Simulation summary

According to r2SCAN+rVV10, AgCdAuSnS₄ (I-4, no. 82) has a crystal density of 5.74 g/cc and an atomization energy per atom of 3.36 eV per atom.
According to r2SCAN, CsCuWTe₄ (I-4, no. 82) has a crystal density of 5.89 g/cc, an energy above the convex hull of competing phases of 22 meV atom⁻¹ and an atomization energy per atom of 3.48 eV per atom.
According to r2SCAN, Mo₁₃Se₂₅ (R3, no. 146) has a crystal density of 6.38 g/cc, an energy above the convex hull of competing phases of 45 meV atom⁻¹ and an atomization energy per atom of 4.28 eV per atom.
According to r2SCAN, AgZn₆AlTe₂S₆ (Fmm2, no. 42) has a crystal density of 4.56 g/cc, an energy above the convex hull of competing phases of 67 meV atom⁻¹ and an atomization energy per atom of 3.14 eV per atom.
According to r2SCAN, LaMoO₄ (Cmc2₁, no. 36) has a crystal density of 6.22 g/cc, an energy above the convex hull of competing phases of 26 meV atom⁻¹, an atomization energy per atom of 6.37 eV per atom and a N(EF) of 0.22 per eV per atom.
At the r2SCAN level, Sc₂Ru₃Ga (Cmmm, no. 65) shows a crystal density of 8.39 g/cc, an energy above the convex hull of competing phases of 17 meV atom⁻¹, an atomization energy per atom of 5.48 eV per atom and a N(EF) of 0.79 per eV per atom.
According to r2SCAN, TiMo₃C₄ (R3m, no. 160) has a crystal density of 7.84 g/cc, an atomization energy per atom of 6.88 eV per atom and a N(EF) of 0.239 per eV per atom.
At the r2SCAN level, BiSbO₃ (P2₁/c, no. 14) shows a crystal density of 7.13 g/cc, an energy above the convex hull of competing phases of 14 meV atom⁻¹ and an atomization energy per atom of 4.03 eV per atom.
According to r2SCAN, Ti3Cr2Si3 (Cmcm) has a crystal density of 4.65 g/cc, an energy above the convex hull of competing phases of 125 meV atom⁻¹, an atomization energy per atom of 4.87 eV per atom and a N(EF) of 0.48 per eV per atom.
At the r2SCAN+rVV10 level, Ca₅Bi₂Se₂ (C2/m, no. 12) shows a crystal density of 4.26 g/cc, an energy above the convex hull of competing phases of 206 meV atom⁻¹ and an atomization energy per atom of 3.82 eV per atom.
According to r2SCAN, InAl₃Sb₃As (Pmc2₁, no. 26) has a crystal density of 4.56 g/cc, an energy above the convex hull of competing phases of 46 meV atom⁻¹ and an atomization energy per atom of 3.27 eV per atom.
At the r2SCAN+rVV10 level, Cs2CuP (Cmcm) shows a crystal density of 4.70 g/cc, an energy above the convex hull of competing phases of -31 meV atom⁻¹ and an atomization energy per atom of 2.73 eV per atom.
According to r2SCAN+rVV10, hcp zinc (P6₃/mmc, no. 194) has a crystal density of 7.71 g/cc, an energy above the convex hull of competing phases of 0 meV atom⁻¹, an atomization energy per atom of 1.68 eV per atom and a N(EF) of 0.18 per eV per atom. Measurements on it find a density of 7.1 g/cm³ (hexagonal) and a cohesive energy of 1.35 eV per atom (hcp).
At the r2SCAN level, Ba₃Nb₄O₁₃ (P4/mmm, no. 123) shows a crystal density of 4.92 g/cc and an atomization energy per atom of 6.48 eV per atom.
At the r2SCAN level, lithium bismuthate (R3c, no. 161) shows a crystal density of 7.58 g/cc, an energy above the convex hull of competing phases of 9 meV atom⁻¹ and an atomization energy per atom of 3.81 eV per atom.
According to r2SCAN, V3Fe3Si2 (R-3m) has a crystal density of 6.48 g/cc, an energy above the convex hull of competing phases of 138 meV atom⁻¹, an atomization energy per atom of 4.94 eV per atom and a N(EF) of 0.61 per eV per atom.
According to r2SCAN, Sc₆Ge₃N₈ (P-3m1, no. 164) (spin-restricted) has a crystal density of 4.27 g/cc and an atomization energy per atom of 5.75 eV per atom.
At the r2SCAN level, Mo₂CS₂ (Cmcm, no. 63) (spin-restricted) shows a crystal density of 5.58 g/cc, an atomization energy per atom of 5.08 eV per atom and a N(EF) of 0.573 per eV per atom.
At the r2SCANh level, Mg15BeSnSi15As24P8 (P1) shows a crystal density of 3.40 g/cc and an energy above the convex hull of competing phases of 18 meV atom⁻¹.
According to r2SCAN+rVV10, MgSiB₃ (P-3m1, no. 164) has a crystal density of 2.42 g/cc, an energy above the convex hull of competing phases of 136 meV atom⁻¹ and an atomization energy per atom of 5.11 eV per atom.
At the r2SCAN level, ZrCo₂GaAl₄ (I4/mmm, no. 139) shows a crystal density of 5.61 g/cc, an energy above the convex hull of competing phases of 8 meV atom⁻¹, an atomization energy per atom of 4.58 eV per atom and a N(EF) of 0.36 per eV per atom.
At the r2SCAN level, NiHf₁₁O₂₄ (P1, no. 1) shows a crystal density of 9.76 g/cc, an energy above the convex hull of competing phases of 44 meV atom⁻¹ and an atomization energy per atom of 7.48 eV per atom.
At the r2SCAN level, GdAg₈Ga₇O₈S₈ (P1, no. 1) shows a crystal density of 5.33 g/cc, an energy above the convex hull of competing phases of 92 meV atom⁻¹ and an atomization energy per atom of 4.08 eV per atom.
According to r2SCAN+rVV10, AgCu₃In₄Te₈ (P1, no. 1) has a crystal density of 6.02 g/cc, an energy above the convex hull of competing phases of 2 meV atom⁻¹ and an atomization energy per atom of 3.21 eV per atom.
At the r2SCAN level, Al6CON4 (P21) shows a crystal density of 3.20 g/cc, an energy above the convex hull of competing phases of 32 meV atom⁻¹ and an atomization energy per atom of 5.82 eV per atom.
According to r2SCAN, AlTi₃Sn₇SbO₁₆ (C2/m, no. 12) has a crystal density of 5.45 g/cc and an atomization energy per atom of 5.33 eV per atom.
According to r2SCAN+U, MgVO2 (I41/amd) has a crystal density of 4.58 g/cc and an energy above the convex hull of competing phases of 9 meV atom⁻¹.
According to r2SCAN, germanium dioxide (Pnma, no. 62) has a crystal density of 5.72 g/cc and an atomization energy per atom of 4.90 eV per atom. As measured, GeO2 (phase not stated) has a density of 4.228 g/cm³ (given as specific gravity) and a cohesive energy of 340.9 kcal/mol (atomization energy per formula unit).
At the r2SCAN level, Ca8Sn2Te9 (P-3m1) shows a crystal density of 4.43 g/cc, an energy above the convex hull of competing phases of 34 meV atom⁻¹ and an atomization energy per atom of 3.91 eV per atom.
According to r2SCAN, TlAuSe₂ (Cmcm, no. 63) has a crystal density of 7.03 g/cc and an atomization energy per atom of 2.84 eV per atom.
At the r2SCAN+rVV10 level, KInTe₂ (R-3m, no. 166) shows a crystal density of 5.06 g/cc, an energy above the convex hull of competing phases of 109 meV atom⁻¹ and an atomization energy per atom of 2.90 eV per atom.
At the PBEsol level, Hf₂TiTa₅Au₂ (Pmma, no. 51) shows a crystal density of 15.74 g/cc, an energy above the convex hull of competing phases of 55 meV atom⁻¹ and a N(EF) of 0.97 per eV per atom.